Simulation summary

AgNaP2O6 in C2/c
functional: r²SCAN
energy above the convex hull: 24 meV per atom
cohesive energy: 4.81 eV/atom
density ρ: 3.86 g/cm3

LaIBr2 in Cmcm
functional: r²SCAN+rVV10
energy spacing of the two uppermost valence bands: 0.23 eV

La8Ge5Sb in I-4
functional: r²SCAN
mean La Bader volume: 25.1 Å³
mean Ge Bader volume: 36.0 Å³
mean Sb Bader volume: 41.0 Å³

AuBiO2 in C2/m
functional: r²SCAN shifted to the HSE06 gap
refractive index at 589 nm in a direction 14° from the a axis: 2.52
refractive index at 23° from [001] at a wavelength of 589 nm: 2.60
refractive index along the b axis at 589 nm: 2.70

NiMgO3 in Pnma
functional: r²SCAN+U shifted to the HSE06 gap
refractive index in the long-wavelength limit: 3.51
high-frequency relative permittivity: 12.3
refractive index at 589 nm: 3.97
long-wavelength birefringence: 0.428
birefringence at 589 nm: 1.122
threshold energy for direct absorption of 1 per micrometer: 1.22 eV

BiMnIn2S6 in P21/m
functional: r²SCAN+rVV10
NN Mn–S separation: 2.26 Å
NN In–S separation: 2.55 Å
NN Bi–S separation: 2.64 Å

Sc3MgN in Pm
functional: r²SCAN
shear modulus of elasticity: 38.6 GPa
elastic modulus (E): 98.7 GPa
negative ratio of transverse to axial strain: 0.28
density ρ: 3.03 g/cm3
bulk modulus: 73.9 GPa
universal anisotropy index (5G_V/GR + KV/KR − 6): 1.8

Cs2SbCl6 in I41/amd
functional: r²SCAN+rVV10
average partial charge on cesium by Bader partitioning: 0.88 e
average partial charge on antimony by Bader partitioning: 1.96 e
average partial charge on chlorine by Bader partitioning: -0.62 e